Computed values

Q: What does DFT-LDA give for SbCl3 (R-3) (at 1 GPa)?
A: The harmonic mean of the directional hole effective masses is 1.673 m_0.